Calculated properties

r²SCAN+rVV10//rev-vdW-DF2 run on CHCHCHCHCHC(a) → CHCHCH(a) + CHCHC(a) at the Si-terminated MoSi2(112) surface, tetragonal polymorph (remark: not checked against measurements) finished: ΔE_rxn (species adsorbed separately) = -0.10 eV
rev-vdW-DF2//r²SCAN+rVV10 run on Nb(110) with 0.8×10¹⁴ cm⁻² F adsorbed on the terrace, etch step *NbO + *F → NbOF(g) (the Nb is an adatom, and takes F from the terrace), 1.23 nm² cell (remark: not checked against measurements; its electronic state is in doubt; the open-shell product is less sure) finished: overall reaction energy to the desorbed products = 5.04 eV
HSE06-D3(BJ)//r²SCAN+rVV10 run on a-HfO2 (6.7 OH/nm²), reaction O-H* + HfCl4 → O-HfCl3* + HCl at a full inhibitor layer of benzenethiol (bound by PhSH + OH* → C6H5S* + H2O; 4.2 per nm²), 1.19 nm² cell (remark: not checked against measurements; one patch of a glass that a learned potential made; other bonds change too) finished: reaction energy between isolated reactants and isolated products = 0.33 eV
r²SCAN+rVV10 run on clean W(110), reaction MoF6 → MoF5* + F* at a full inhibitor layer of bis(dimethylamino)dimethylsilane (bound by SiMe2(NMe2)2 → SiC4H12N* + C2H6N*; 1.3 per nm²), less one molecule per cell,, 1.48 nm² cell (remark: not checked against measurements) finished: adsorbed-product state energy with respect to the isolated reactants = -5.81 eV
r²SCAN+rVV10//rev-vdW-DF2 run on HCN* dissociation to CH* + N* on Si-terminated IrSi(011) (cell axes ordered b < a < c) (remark: not checked against measurements) finished: ΔE_rxn (species adsorbed separately) = 1.64 eV
r²SCAN+rVV10//rev-vdW-DF2 run on NH2NH* → NHNH* + H* on Ru(10-11) (remark: not checked against measurements) finished: ΔE_rxn (species adsorbed separately) = -0.74 eV
ωB97M-V//r²SCAN+rVV10 run on a-Si3N4 with 4.3 NH2/nm² and 4.3 NH/nm², reaction N-H* + Hf(OiPr)4 → N-Hf(OiPr)3* + iPrOH (Hf(OiPr)4 = tetraisopropoxohafnium), 2.33 nm² cell (remark: not checked against measurements; its edge-sharing tetrahedra may be unusually reactive; one patch of a glass that a learned potential made; the slab has a lower form) finished: adsorbed-product state energy with respect to the isolated reactants = -1.40 eV, reaction energy between isolated reactants and isolated products = -0.69 eV, desorption energy E_des of the gas-phase product = 0.71 eV
rev-vdW-DF2//r²SCAN+rVV10 run on bare Cu(111), reaction Ru(tmm)(CO)3 → Ru(tmm)(CO)2* + CO* (Ru(tmm)(CO)3 = tricarbonyl(trimethylenemethane)ruthenium) at a full inhibitor layer of diethyl sulfide (bound by Et2S → C4H9S* + ½ H2; 2.7 per nm²), 1.48 nm² cell (remark: not checked against measurements; the inhibitors move aside, over an unknown barrier) finished: adsorbed-product state energy with respect to the isolated reactants = 0.79 eV
ωB97M-V//r²SCAN+rVV10 with a CCSD(T) cluster correction run on otherwise H-covered Si(001)-2×1, strained by −1.5% in its plane, reaction Cl* + H* → HCl(g) (recombinative desorption) with one atom from each of two neighbouring top atoms that aren't dimerised (SiH-Cl and SiH-H), 2.29 nm² cell (remark: not checked against measurements) finished: reaction energy ΔE_r to the isolated products = 0.89 eV, ΔE_rxn (adsorbed products, before desorption) = 0.75 eV, desorption energy E_des (gaseous product) = 0.14 eV
RPBE//r²SCAN+rVV10 run on H-covered Si0.25Ge0.75(001)-2×1, reaction H* + H* → H2(g) (recombinative desorption) at the two atoms of one dimer (Si-H and Si-H), 2.51 nm² cell (remark: not checked against measurements; one random arrangement of the alloy) finished: reaction energy ΔE_r to the isolated products = 1.74 eV, ΔE_rxn (adsorbed products, before desorption) = 1.75 eV, desorption energy E_des (gaseous product) = -0.01 eV
RPBE//r²SCAN+rVV10 run on clean Si(001)-(2×1), reaction NH3(g) → NH2* + H* (dissociative adsorption) at the two atoms of one dimer (bare Ge and bare Ge), 2.36 nm² cell (remark: not checked against measurements) finished: E_rxn (product vs. separated reactants) = -0.41 eV
optB88-vdW//rev-vdW-DF2 run on Al(CH3)2BrCl(a) → Al(CH3)BrCl(a) + CH3(a) at the Al-terminated Al3Ta(110) surface (remark: this method puts whole depositions too far uphill) finished: ΔE_rxn (species adsorbed separately) = -0.33 eV
r²SCAN+rVV10 run on non-crystalline Si4O5N2, reaction Si-N + HF → Si-F + H-N of one molecule with one Si-N bond, at one 1.84 Å bond picked for a low product, with the attacked Si bonded to 3 O and 1 N, and the leaving N to 3 Si at angles of 110° and 142° to the bond (remark: this method missed its lab check on reaction energies; a learned potential made the glass) finished: reaction energy ΔE referenced to the isolated molecule and the bare glass, negative if favorable = -2.89 eV
RPBE//r²SCAN+rVV10 run on a-SiO2 with 4.1 OH/nm², reaction O-H* + O-SiH2(NEt2)* → (O)2SiH2* + HNEt2 (later ligand exchange; following O-H* + SiH2(NEt2)2 → O-SiH2(NEt2)* + HNEt2; the grafted Si is bonded to one O of the surface), 1.45 nm² cell (remark: not checked against measurements; may be largely strain; one patch of a glass that a learned potential made) finished: reaction energy ΔE_r to the isolated products = -0.74 eV, ΔE_rxn (adsorbed products, before desorption) = -0.04 eV, desorption energy E_des (gaseous product) = -0.70 eV
r²SCAN+rVV10 run on silicon (amorphous, hydrogenated, 10 at.% H, cell formula H12Si108), reaction Si-Si + H2O → Si-OH + H-Si of one molecule with one Si-Si bond, mean over 3 typical bonds (remark: this method missed its lab check on reaction energies; a learned potential made the glass; some cells of the glass have a lower form; many such bonds gave no path) finished: reaction energy ΔE referenced to the isolated molecule and the bare glass, negative if favorable = 0.72 eV
optB88-vdW//rev-vdW-DF2 run on the reaction SiCl2OCH(CH3)2* → SiClOCH(CH3)2* + Cl* on Si-terminated C54-TiSi2(111) (remark: not checked against measurements) finished: ΔE_rxn (species adsorbed separately) = 0.38 eV
rev-vdW-DF2//r²SCAN+rVV10 run on pristine TiN(100), reaction Ru(dmbd)(CO)3 → Ru(dmbd)(CO)2* + CO* (Ru(dmbd)(CO)3 = tricarbonyl(2,3-dimethylbutadiene)ruthenium) at a full inhibitor layer of trimethoxy(propyl)silane (bound by Si(nPr)(OMe)3 → SiC5H13O2* + CH3O*; 1.7 per nm²), 1.78 nm² cell (remark: not checked against measurements) finished: adsorbed-product state energy with respect to the isolated reactants = 0.40 eV
r²SCAN+rVV10 run on bare Pt(111), reaction RuCpEt(CO)2 → Ru(C5H5)Et(CO)* + CO* (RuCpEt(CO)2 = dicarbonyl(cyclopentadienyl)(ethyl)ruthenium), 1.07 nm² cell (remark: not checked against measurements; its electronic state is in doubt) finished: energy of the adsorbed products relative to the separated reactants, with surface annealing = -3.19 eV
optB88-vdW//r²SCAN+rVV10 run on amorphous WO3 with 4.1 × 10¹⁴ OH/cm² (model of W native oxide), reaction O-H* + Ru(EtCp)2 → O-Ru(EtCp)* + EtCpH (Ru(EtCp)2 = bis(ethylcyclopentadienyl)ruthenium) at a full inhibitor layer of acetic acid (bound by AcOH + OH* → C2H3O2* + H2O; 3.4 per nm²), less one molecule per cell,, 1.46 nm² cell (remark: not checked against measurements; one patch of a glass that a learned potential made; the separated products may be too high) finished: reaction energy between isolated reactants and isolated products = 0.79 eV
RPBE//rev-vdW-DF2 run on reaction Rh(CH2CHCHCH2)(Cp)* → Rh(CH2CHCHCH2)* + (Cp)* on Rh(211) (remark: this method puts whole depositions too far uphill) finished: ΔE_rxn (species adsorbed separately) = -1.53 eV
RPBE//rev-vdW-DF2 run on reaction MoHCp2* → MoH(Cp)* + (Cp)* on Si-terminated Mo3Si(110) (remark: this method puts whole depositions too far uphill) finished: ΔE_rxn (species adsorbed separately) = -1.24 eV
RPBE//rev-vdW-DF2 run on SiCl2CH3* → SiClCH3* + Cl* on Co(0001) (remark: not checked against measurements) finished: ΔE_rxn (species adsorbed separately) = -0.42 eV
optB88-vdW//rev-vdW-DF2 run on BBr* + H* -> HBr* + B* step on the Mo(110) slab (remark: not checked against measurements) finished: ΔE_rxn (species adsorbed separately) = 1.68 eV
optB88-vdW//rev-vdW-DF2 run on the reaction CH3N(CH2)CH2* → CH3N(CH)CH2* + H* on Ni(111) (remark: not checked against measurements) finished: ΔE_rxn (species adsorbed separately) = -0.06 eV